| Formula | System | Method | Remark | Result |
|---|---|---|---|---|
| pristine Si(100) in the p(2×2) asymmetric-dimer structure | one impact of a neutral 50 eV Ar atom, incident at 55° from the normal, on a line that passes 0.80 Å from Si at the top and 1.31 Å from Si 1.4 Å below the top, slab at 0 K, depths below the host's highest atom, negative above it | r2SCAN molecular dynamics | one trajectory, not a mean | potential energy gained by the system at time 23.5 fs 6.60 eV; potential energy gained by the system at time 30.1 fs 4.19 eV; potential energy gained by the system at time 49 fs 14.84 eV; potential energy gained by the system at time 68.2 fs 9.72 eV; potential energy gained by the system at time 93.7 fs 19.68 eV; potential energy gained by the system at time 112.8 fs 18.68 eV |
| bare W(100) | one impact of a neutral 15 eV He atom, incident along the normal, on a line that passes 0.55 Å from W at the top and 1.49 Å from W 1.5 Å below the top, slab at 0 K, depths below the host's highest atom, negative above it | r2SCAN molecular dynamics | one trajectory, not a mean | potential energy gained by the system at time 0.5 fs 0.03 eV; potential energy gained by the system at time 2.9 fs 0.10 eV; potential energy gained by the system at time 5.3 fs 0.27 eV; potential energy gained by the system at time 7.8 fs 1.28 eV; potential energy gained by the system at time 11 fs 11.92 eV; potential energy gained by the system at time 11.5 fs 10.39 eV |
| bare Pt(111) surface | one impact of a neutral 14.3 eV Xe atom, approach at 45° from perpendicular, extrapolated incoming path passing two first-layer Pt atoms at 0.88 and 1.29 Å, target temperature 0 K, depth increasing inward from the highest host atom | r2SCAN molecular dynamics | one trajectory, not a mean | potential energy gained by the system at time 1.3 fs -0.07 eV; potential energy gained by the system at time 16.5 fs -0.11 eV; potential energy gained by the system at time 30.6 fs -0.11 eV; potential energy gained by the system at time 44.8 fs 0.05 eV; potential energy gained by the system at time 59.1 fs 0.63 eV; potential energy gained by the system at time 73.9 fs 2.85 eV |